Simulation summary

| Crystal | Symmetry | Functional | Remark | Result |
|---|---|---|---|---|
| trigonal La₂Bi₄O₉ | P-3c1 | DFT (r2SCAN) | - | cell volume per atom 16.8 Å^3/atom |
| Pr2Ni2Sn | Immm | DFT (r2SCAN) | - | imaginary dielectric function ε2 (interband only) at 3 eV 12; imaginary dielectric function ε2 (interband only) at 5 eV 7.8 |
| LaNdN2 | R-3m | hybrid DFT (HSE06) | 4f levels left out | calculated band gap Eg 0.77 eV |
| triclinic C₈H₇N₃O₃S | P-1 | r²SCAN+rVV10 | - | formation energy relative to the convex hull 276 meV atom⁻¹; cohesive energy of the solid 4.95 eV atom⁻¹; D_calc 1.73 g/cm³ |
| tetragonal Rh₂Ir₃ | I4/mmm | DFT (r2SCAN) | - | maximum ρλ over the transport axes 4.86 ×10⁻¹⁶ Ω m² |
| orthorhombic BaHo₂NiO₅ | Immm | r²SCAN+U | - | nearest-neighbour bond length d(Ni–O) 1.88 Å; nearest-neighbour bond length d(Ho–O) 2.23 Å; nearest-neighbour bond length d(Ba–O) 2.86 Å |
| rhombohedral Ba₄MgIn₂ | R-3m | DFT (r2SCAN) | metallic, and in good metals electrons carry most of the heat | B/G ratio 1.79; longitudinal sound velocity 2.67 km/s; shear-wave speed cs 1.51 km/s; average sound velocity 1.68 km/s; Debye temperature TD 141 K; minimum lattice thermal conductivity κ_min 0.25 W/m·K |
| tetragonal sodium thioarsenate | P-42₁c | DFT (r2SCAN) | - | r2SCAN band gap without spin-orbit coupling 1.96 eV |
| orthorhombic LiNiCo₂F₈ | Cmmm | r²SCAN+U | - | DOS at the Fermi level 0.52 per eV per atom |
| Ag3Te2 | P-421m | r²SCAN+rVV10 | - | plasma frequency 2.67 eV; RMS Fermi velocity 3.10 ×10⁵ m/s; interconnect figure of merit ρλ 22.5 ×10⁻¹⁶ Ω m²; lowest plasma frequency ωp 2.58 eV; ωp,max 2.72 eV; resistivity–mean free path product along the best axis 21.7 ×10⁻¹⁶ Ω m² |
| monoclinic BaSc(AsO₄)₂ | C2/m | DFT (r2SCAN) | - | magnetic moment 0.08 μ_B/atom |
| triclinic Lu₄Zr₃O₁₂ | P-1 | DFT (r2SCAN) | - | elastic constant C11 283 GPa; elastic constant C12 143 GPa; elastic constant C13 135 GPa; elastic constant C22 308 GPa; elastic constant C23 118 GPa; elastic constant C33 228 GPa |
| tetragonal CaPd₈Zn₄ | I4/mmm | DFT (r2SCAN) | - | Zn NQCC (absolute value) 10.4 MHz; highest-frequency Zn NQR line 3.10 MHz |
| monoclinic Na₂Ag₂PuTe₄ | C2/m | r²SCAN+rVV10 | - | average Bader volume per Na atom 10.5 Å3; average Bader volume per Ag atom 21.5 Å3; average Bader volume per Pu atom 21.8 Å3; average Bader volume per Te atom 42.0 Å3 |
| orthorhombic ScPt₂Al₄ | Pnma | DFT (r2SCAN) | - | N(EF) with SOC 0.43 per eV per atom; cohesive energy Ec including the spin-orbit interaction 5.08 eV atom⁻¹ |
| Ba2AlNbS6 | R-3m | DFT (r2SCAN) | - | valence-band separation Ev1 − Ev2 0.25 eV |
| hexagonal Sc₃Ru₃SiP₂ | P-62m | DFT (r2SCAN) | - | Ru NQCC (absolute value) 36.3 MHz; highest-frequency Ru NQR line 10.8 MHz; electric field gradient Vzz at Si -1.46 ×10²¹ V/m²; EFG asymmetry parameter η at the Si site 0.00; electric field gradient Vzz at P -3.91 ×10²¹ V/m²; EFG asymmetry parameter η at the P site 0.00 |
| monoclinic PbAl₂GeO₆ | C2/c | DFT (r2SCAN) | - | formation energy relative to the convex hull 75 meV atom⁻¹; cohesive energy of the solid 5.50 eV atom⁻¹; D_calc 5.06 g/cm³; formation energy E_f calculated with spin–orbit coupling (SOC) -2.368 eV atom⁻¹ |
| monoclinic KCuPuBr₅ | C2/c | r²SCAN+U | - | 3p-projected electron count per K site in the occupied bands 6.0; VBM-referenced center of mass of the occupied K 3p partial DOS -13.76 eV; 3d-projected electron count per Cu site in the occupied bands 9.9; VBM-referenced center of mass of the occupied Cu 3d partial DOS -0.48 eV; 6d-projected electron count per Pu site in the occupied bands 1.8; 5f-projected electron count per Pu site in the occupied bands 5.3 |
| monoclinic SrAcAlS₄ | P2₁/m | r²SCAN+rVV10 | - | Al NQCC (absolute value) 2.66 MHz; highest-frequency Al NQR line 0.769 MHz; electric field gradient Vzz at Ac -22.6 ×10²¹ V/m²; EFG asymmetry parameter η at the Ac site 0.68 |
| triclinic CdBiSb | P-1 | r²SCAN+rVV10 | - | mean atoms-in-molecules (AIM) charge on Cd 0.17 e; mean atoms-in-molecules (AIM) charge on Bi 0.11 e; mean atoms-in-molecules (AIM) charge on Sb -0.28 e |
| tetragonal BaCaF₄ | I4₁/amd | DFT (r2SCAN) | - | 5p-projected electron count per Ba site in the occupied bands 5.9; VBM-referenced center of mass of the occupied Ba 5p partial DOS -8.17 eV; 2p-projected electron count per F site in the occupied bands 5.8; VBM-referenced center of mass of the occupied F 2p partial DOS -1.02 eV |
| orthorhombic SrMnF₄ | Cmc2₁ | r²SCAN+U | - | cell volume per atom 14.7 Å^3/atom |
| monoclinic Ca₂Rh₃Si₅ | C2/c | DFT (r2SCAN) | - | modulus of rigidity 66.8 GPa; modulus of elasticity 172 GPa; Poisson coefficient 0.29; D_calc 5.35 g/cm³; hydrostatic bulk modulus 135 GPa; elastic anisotropy index Aᵁ 0.35 |
| monoclinic Sn₆As₂TeS₃ | C2/m | r²SCAN+rVV10 | - | S 3p partial density of states at the Fermi level per eV per S atom 0.29 |
| Ag2HfS3 | Cmce | DFT (r2SCAN) | - | hole effective mass along the c axis 0.40 m₀; effective hole mass parallel to b 0.45 m₀; hole effective mass along the a axis 3.3 m₀ |
| low-temperature rhombohedral GaMo₄S₈ | - | DFT (r2SCAN) | - | modulus of rigidity 55.6 GPa; modulus of elasticity 140 GPa; Poisson coefficient 0.26; D_calc 5.03 g/cm³; hydrostatic bulk modulus 97.6 GPa; elastic anisotropy index Aᵁ 0.08 |
| trigonal Y₂GeBr₂ | P-3m1 | r²SCAN+rVV10 | - | electron effective mass mn* (density of states) 1.1 m₀; conduction band effective density of states Nc at 300 K 3e+19 cm^-3; splitting between the lowest and second-lowest conduction bands 2.37 eV; effective mass of holes 1.1 m₀; m*_DOS,h 2.5 m₀; 300 K effective density of valence-band states NV 9.7e+19 cm^-3 |
| Li2ZnW2O8 | P-1 | DFT (r2SCAN) | - | conduction-band effective mass 2.40 m₀ |
| tetragonal MgRu₂Si₂ | P4/mbm | DFT (r2SCAN) | - | Ru 4d partial density of states at the Fermi level per eV per Ru atom 0.55; Si 3p partial density of states at the Fermi level per eV per Si atom 0.15 |
| CaScMgPt2 | I-4m2 | DFT (r2SCAN) | - | DOS at the Fermi level 0.41 per eV per atom |
| cubic Ni₄GaSb₁₂ | Im-3 | DFT (r2SCAN) | - | ΔHf -0.08 eV atom⁻¹ |